Simulation summary

When a short-circuited capacitor of tetragonal P4mm BaTiO3(001) with O-terminated IrO2(110) electrodes (11 cation planes thick, ending in BaO, rutile IrO2 strained to fit the film, single domain, polarity named as it started, at the interface that the polarization points away from) is calculated with r²SCAN+rVV10 (remark: not checked against measurements; the film didn't stay uniform, so its phase and any polarization are only the starting ones; an interface reacted), the areal density of Ba(film)–Ir(electrode) contacts is 15.3 per nm², the minimum d(Ba–Ir) across the interface (film Ba, electrode Ir) is 3.32 Å and the average Ba–Ir contact length (Ba in the film, Ir in the electrode) is 3.71 Å.